Task: estimate the DFT (r2SCAN) result for the C_Si–N_O pair in α-quartz SiO2 (C1 geometry, q = 0).
Answer: average distance between the defect C atom and 3 neighboring O atoms 1.401 Å, N–C bond length at the defect 1.424 Å and net spin magnetic moment 1 μB

Q: What does HISS give for the point defect Nb_Hf in monoclinic HfO2 (total magnetic moment 1 μB for q = 0 and 2 μB for q = -1)?
A: The ΔQ (0/-1) is 1.47 amu^½ Å and the largest single-atom relaxation between charge states 0 and -1 is 0.11 Å.

Q: What does r²SCAN+rVV10 give for the reaction MoCl5 → MoCl4* + Cl* at a full inhibitor layer of aniline (bound by aniline → C6H6N* + ½ H2; 4.3 per nm²) on bare NiAl(110) (0.92 nm² cell) (remark: not checked against measurements; the inhibitors move aside, over an unknown barrier; the top may be a constrained point on the way into the layer)?
A: The ΔE‡ relative to the separated reactants is 1.06 eV.

Q: What does r²SCAN+rVV10//rev-vdW-DF2 give for C6H6 adsorbed on Mo(110) (surface cell area 1.75 nm²) (remark: not checked against measurements; at best metastable in rev-vdW-DF2; a forced packing, past saturation)?
A: The coverage-averaged adsorption energy at 3.4/nm², per adsorbate, negative when stable is -1.63 eV.